DFT results

* bixbyite In2O3 in Ia-3, Zn on In's site, charge +1, spin 1, on the In site with 6 O at a mean 2.19 Å, about C2 symmetry, nucleus: In with 6 O at 2.12 to 2.27 Å, 2.27 Å from the atom with the most spin, mean of 2 alike: HSE06 (remark: a lower, rearranged state exists) C_Q(¹¹⁵In) 186 MHz, η_Q 0.49, spin density integrated over the atom's Voronoi cell -0.005 electrons, integrated s spin density inside the atomic PAW sphere -0.002 electrons, p contribution to the site's PAW-sphere spin magnetisation -0.005 electrons, N_d↑ − N_d↓ in the atom's PAW sphere -0.001 electrons